First-principles data

We ran LDA on r2SCAN+rVV10 geometries on a ferroelectric Pca2_1 ZrO<sub>2</sub>(001) film sandwiched between Ti-terminated TiN(111) electrodes under short-circuit conditions (8 cation planes thick, rock-salt TiN strained to fit the film, abrupt single-domain model, polarization counted from cubic fluorite, with 1 O removed for each outermost cation at its top interface, polarized away from the top interface) (remark: not checked against measurements; includes any change in the interface's reconstruction) and found that its uncorrected ΔE<sub>red</sub> (stoichiometric → reduced interface, vs. O<sub>2</sub> at 0 K) is 5.85 eV per O removed.